DFT results

Compound & Symmetry & Functional & Result \\
\hline
NaRe$_2$O$_2$F$_6$ & No. 12 & r2SCAN & formation enthalpy -2.32 eV atom⁻¹ \\
Sr2Rh2Al & Immm & r2SCAN & position of the reflectivity dip 440 nm; reflectivity at the dip 43 % \\
Ca$_4$Mg[B$_4$O$_6$(OH)$_6$](CO$_3$)$_2$ & No. 12 & r2SCAN + spin-orbit coupling & r²SCAN bandgap including SOC 5.48 eV \\
Tl$_3$PrTm$_2$Se$_6$ & No. 12 & r2SCAN+rVV10 shifted to the HSE06 gap & index of refraction along b at a wavelength of 589 nm 2.97; refractive index along the a axis at 589 nm 2.97; RI (λ = 589 nm, ⊥ ab plane) 3.07 \\
RbCrCl$_3$ & No. 2 & r2SCAN+U+rVV10 & occupation n_4p per Rb atom 6.0; occupied Rb 4p band centre relative to the VBM -10.82 eV; occupation n_3d per Cr atom 4.6; occupied Cr 3d band centre relative to the VBM -2.05 eV; occupation n_3p per Cl atom 5.6; occupied Cl 3p band centre relative to the VBM -3.77 eV \\
SrPb$_2$PuO$_6$ & No. 12 & r2SCAN & magnetic moment on the plutonium atom 1.84 μ_B \\
Hf$_4$IrPd & No. 124 & r2SCAN & size of the Pd NMR quadrupolar coupling C$_Q$ 43.0 MHz; max. NQR freq. (Pd) 12.9 MHz \\
PuS$_2$Br$_2$ & No. 12 & r2SCAN+rVV10 & occupation n_6d per Pu atom 2.3; occupation n_5f per Pu atom 5.1; occupied Pu 5f band centre relative to the VBM -1.21 eV; occupation n_3p per S atom 4.1; occupied S 3p band centre relative to the VBM -2.73 eV; occupation n_4p per Br atom 5.2 \\
NaCo3(HPO4)2(PO4) & C2/c & r2SCAN+U & formation enthalpy -2.04 eV atom⁻¹ \\
Cs2HfTe3 & Cmcm & r2SCAN + spin-orbit coupling & valence-band spin splitting 0.00 meV; valence-band spin-splitting coefficient α 0.00 eV Å; spin splitting of the conduction band 0.00 meV; k-linear conduction-band spin-splitting coefficient 0.00 eV Å \\
CaLa$_2$Rh$_4$Ga$_3$ & No. 115 & r2SCAN & position of the reflectivity dip 670 nm; reflectivity at the dip 49 % \\
intermetallic Ba6IrBi2 & P21/c, No. 14 & r2SCAN+rVV10 & magnetic moment on the iridium atom -0.04 μ_B \\
HgInNpI$_6$ & No. 149 & r2SCAN+U & size of the I NMR quadrupolar coupling C$_Q$ 568 MHz; max. NQR freq. (I) 158 MHz \\
Cs3KCr2O8 & P-3m1 & r2SCAN & computed VBM–CBM gap 3.38 eV \\
HfNb$_5$C$_4$ & No. 12 & r2SCAN & plasma energy 3.01 eV; Fermi-surface rms average of v$_F$ 3.58 ×10⁵ m/s; resistivity–mean free path product (ρλ) 21.7 ×10⁻¹⁶ Ω m²; min. plasma freq. 2.22 eV; maximum plasma frequency 3.48 eV; product of bulk resistivity and mean free path (ρ$_{0λ}$) along the optimal axis 16.8 ×10⁻¹⁶ Ω m² \\
SrLaSn$_2$ & No. 123 & r2SCAN & occupation n_5p per Sn atom 3.1; occupied Sn 5p band centre relative to E$_F$ -1.87 eV \\
SrMgH$_4$ & No. 36 & r2SCAN & ⟨q$_{Bader}$⟩(Sr) 1.53 e; ⟨q$_{Bader}$⟩(Mg) 1.66 e; ⟨q$_{Bader}$⟩(H) -0.80 e \\
Ag$_2$OF$_3$ & No. 2 & r2SCAN+rVV10 & shortest O–O distance 1.23 Å; shortest Ag–F distance 2.08 Å \\
AgPdS4 & P2/c & r2SCAN & EFG V$_{zz}$ (Ag) -6.44 ×10²¹ V/m²; asymmetry parameter η of the Ag EFG tensor 0.38 \\
TiTeO$_3$F$_2$ & No. 11 & HSE06 & computed VBM–CBM gap 4.42 eV \\
SrAg$_3$Ga$_3$ & No. 11 & r2SCAN & Sr 4d PDOS at E$_F$ (states/eV/Sr atom) 0.49; Ag 4d PDOS at E$_F$ (states/eV/Ag atom) 0.064; Ga 4s PDOS at E$_F$ (states/eV/Ga atom) 0.057; Ga 4p PDOS at E$_F$ (states/eV/Ga atom) 0.45 \\
Al$_4$SnS$_7$ & No. 31 & r2SCAN & ⟨q$_{Bader}$⟩(Al) 2.35 e; ⟨q$_{Bader}$⟩(Sn) 1.13 e; ⟨q$_{Bader}$⟩(S) -1.50 e \\
C$_{12}$H$_{12}$BIN$_8$Pb & No. 2 & r2SCAN + spin-orbit coupling & valence-band spin splitting 0.00 meV; valence-band spin-splitting coefficient α 0.00 eV Å; spin splitting of the conduction band 0.00 meV; k-linear conduction-band spin-splitting coefficient 0.00 eV Å \\
Bi(SO$_4$)F & No. 12 & HSE06 & computed smallest direct band-gap energy E$_g$,dir 5.69 eV; computed band gap including spin-orbit coupling 4.76 eV; computed minimum direct band gap with spin-orbit coupling 4.77 eV \\
Sc6AsTe3S2 & C2/m & r2SCAN & formation enthalpy -1.64 eV atom⁻¹ \\
Cs$_2$Ni$_3$S$_4$ & No. 194 & r2SCAN+rVV10 & average QTAIM atomic volume of Cs 37.1 Å3; average QTAIM atomic volume of Ni 13.6 Å3; average QTAIM atomic volume of S 25.9 Å3 \\
C$_2$H$_5$LiS & No. 14 & r2SCAN+rVV10 & occupation n_2p per C atom 3.6; occupied C 2p band centre relative to the VBM -4.58 eV; occupation n_1s per H atom 0.6; occupied H 1s band centre relative to the VBM -5.73 eV; occupation n_3p per S atom 4.2; occupied S 3p band centre relative to the VBM -3.21 eV \\
TiPd$_6$Ag & No. 123 & r2SCAN & EFG V$_{zz}$ (Ti) -0.65 ×10²¹ V/m²; asymmetry parameter η of the Ti EFG tensor 0.00; size of the Ti NMR quadrupolar coupling C$_Q$ 3.87 MHz; max. NQR freq. (Ti) 0.828 MHz; EFG V$_{zz}$ (Ag) 1.53 ×10²¹ V/m²; asymmetry parameter η of the Ag EFG tensor 0.00 \\
Rb$_5$CeO$_4$ & No. 65 & r2SCAN+rVV10 & computed VBM–CBM gap 0.00 eV \\
C$_7$H$_6$ClN$_5$Zn & No. 9 & r2SCAN+rVV10 & hull distance 230 meV atom⁻¹; atomisation energy per atom 4.84 eV atom⁻¹; density ρ 1.89 g/cm^3 \\
Y2MgPd9 & P4/mmm & r2SCAN & unscreened Drude ħω_p 4.17 eV; smallest eigenvalue of the unscreened plasma frequency tensor 3.50 eV; lowest-energy plasmon 9.06 eV; solar absorptance of an opaque sample 46 %; luminous transmittance of a 10 nm thick film 20 %; width of the energy range where the principal components of Re ε differ in sign 0.00 eV \\
HfZr$_2$N$_3$ & No. 71 & r2SCAN & stiffness coefficient c$_{44}$ 128 GPa; stiffness coefficient c$_{55}$ 228 GPa; stiffness coefficient c$_{66}$ 130 GPa \\